First-principles data

crystal, symmetry, system, expt., theory, remark, result
rhombohedral YNbN2, R-3m, -, -, PBEsol, -, DOS near EF (about ±0.2 eV) 0.363 states/eV per atom; Fermi velocity averaged over the Fermi surface 5.548 10⁵ m/s; G_Hill 151.8 GPa; Young's modulus (Voigt–Reuss–Hill average) 378.2 GPa; C11 432.8 GPa; C12 131.6 GPa
Nb2In, I4/mmm, -, -, r2SCAN-L, -, DOS near EF (about ±0.2 eV) 0.845 states/eV per atom; Fermi velocity averaged over the Fermi surface 3.363 10⁵ m/s
hexagonal Ti4CuInC2, P-6m2, -, -, LDA, -, DOS near EF (about ±0.2 eV) 0.778 states/eV per atom
tetragonal RhPdZnAl, P4mm, +1.5% uniaxial strain along [110], -, PBEsol, -, DOS near EF (about ±0.2 eV) 0.291 states/eV per atom; Fermi velocity averaged over the Fermi surface 6.139 10⁵ m/s; energy relative to the unstrained structure 2.160 meV per atom; uniaxial stress (tension positive) 3.390 GPa
orthorhombic TiMo2TaSi4, Pmm2, +1.5% uniaxial strain along [010], -, LDA, -, DOS near EF (about ±0.2 eV) 0.468 states/eV per atom
tetragonal Cu2SnGeP4, I-4, -, -, BEEF-vdW, -, DOS near EF (about ±0.2 eV) 0.532 states/eV per atom
tetragonal LaGa6, P4/mmm, -, -, r²SCAN, -, DOS near EF (about ±0.2 eV) 0.187 states/eV per atom
TiCo5, Cmmm, on the lattice of TiIr5, -, LDA, doubtful, DOS near EF (about ±0.2 eV) 1.350 states/eV per atom; near-EF spin polarization -65.46 %; largest atomic spin magnetic moment 1.583 Bohr magnetons
BaAuAs, P-6m2, -, -, rSCAN, -, DOS near EF (about ±0.2 eV) 0.100 states/eV per atom
tetragonal YScCuAg, P4mm, on the lattice of YScAuAg, -, TPSS, -, DOS near EF (about ±0.2 eV) 0.763 states/eV per atom; Fermi velocity averaged over the Fermi surface 3.838 10⁵ m/s
orthorhombic Zr2AgZn, Pmm2, -, -, PBEsol, -, "DOS near EF (about ±0.2 eV) 0.843 states/eV per atom; Fermi velocity averaged over the Fermi surface 3.310 10⁵ m/s; Drude ħω_p (rms average over x, y and z) 4.366 eV; direction-averaged ρλ 11.56 10⁻¹⁶ Ω m²"
Ge2S2SeTe, P3m1, on the lattice of Sn2S2SeTe, -, PBEsol, -, DOS near EF (about ±0.2 eV) 0.710 states/eV per atom
tetragonal Ga2PN, P4/mmm, -1.2% biaxial strain in the (001) plane, -, PBEsol, -, "DOS near EF (about ±0.2 eV) 0.400 states/eV per atom; Fermi velocity averaged over the Fermi surface 5.581 10⁵ m/s; energy relative to the unstrained structure 3.506 meV per atom; average in-plane normal stress (+ tensile, − compressive) -3.758 GPa"
ScPtPdIn, F-43m, -1.2% biaxial strain in the (111) plane, -, WC, -, DOS near EF (about ±0.2 eV) 0.475 states/eV per atom; Fermi velocity averaged over the Fermi surface 6.615 10⁵ m/s
cubic PtMn, Pm-3m, -, "PtMn (P4/mmm): ordered moment = 4.3 μB (for Mn, neutron diffraction)", rSCAN, not the ground state, DOS near EF (about ±0.2 eV) 0.428 states/eV per atom; Fermi velocity averaged over the Fermi surface 7.449 10⁵ m/s; near-EF spin polarization -30.82 %; largest atomic spin magnetic moment 4.170 Bohr magnetons
hexagonal Zr6Si2P, P-62m, on the lattice of Zr6Al2P, -, r²SCAN, -, DOS near EF (about ±0.2 eV) 0.365 states/eV per atom